Calculated properties

According to r2SCAN+rVV10, Sr-doped wurtzite Zn0.67Mg0.33O with Sr on 16.7% of cation sites (zero stress, one Zn24Mg16Sr8O48 SQS supercell, best unconstrained minimum-energy path found for switching 48 f.u.) has a volume per cation at the transition state of 26.12 Å³, a c/a at the transition state of 1.563 and a calculated VBM–CBM gap (at the transition state) of 2.2 eV. At the r2SCAN+rVV10 level, polar orthorhombic (Pca21) HfO2 with Eu on 6.25% of the cation sites and compensating vacancies on 1.56% of the O sites (at zero stress, one Hf30Eu2O63 SQS realization, spatially uniform switching, roles of polar and spacer layers exchanged) (remark: another path to the same state is lower; 4f levels left out) shows a volume per cation at the transition state of 35.57 Å³ and a calculated VBM–CBM gap (at the transition state) of 4.0 eV. According to r2SCAN+rVV10, Sc/Cl co-doped o-Hf0.5Zr0.5O2 (nonpolar Pbcn, Sc on 6.25% of cation sites, Cl on 3.12% of anion sites) (zero external stress, random alloy modelled by one Hf15Zr15Sc2O62Cl2 SQS) has a cell volume divided by the number of cation sites of 37.21 Å³. According to r2SCAN+rVV10, tetragonal (P42/nmc) ZrO2 with Al on 6.25% of the cation sites and Cl on 3.12% of the anion sites (stress-free, one quasi-random Zr30Al2O62Cl2 cell) has a cell volume divided by the number of cation sites of 34.14 Å³.